1. a-InGaZnO<sub>4</sub> (cooling rate 270 K/ps), O atom (neighbours Ga at 1.88 Å (which has 4 O), Ga at 2.04 Å (5 O), In at 2.22 Å (6 O), In at 2.49 Å (5 O)), lower-energy rearrangement of defect-free quenched sample 5, with a broadening of 1 eV, photon energies calibrated to the peak measured for ZnO: r2SCAN with a full core hole (remark: not checked against measurements; a learned potential made the glass) oxygen K-edge photoabsorption cross section at peak 1 of 2 1.16 Mb, cross section at the 2nd of 2 maxima in the O K-edge NEXAFS 0.79 Mb
2. amorphous In-Ga-O with In:Ga = 2:1, O atom (of a hydroxyl; neighbours In at 2.26 Å (which has 6 O), In at 2.32 Å (6 O); H at 0.973 Å; 0.97 Å from the defect) at interstitial H (charge +1; as a hydroxyl; nearest metals In at 2.5 Å, Ga at 2.6 Å, In at 2.6 Å, Ga at 2.8 Å and In at 2.8 Å), broadening = 1 eV, energy calibrated to expt. ZnO peak: r2SCAN with half a core hole (remark: not checked against measurements; a learned potential made the glass) oxygen K-edge photoabsorption cross section at peak 1 of 2 0.97 Mb, cross section at the 2nd of 2 maxima in the O K-edge NEXAFS 1.20 Mb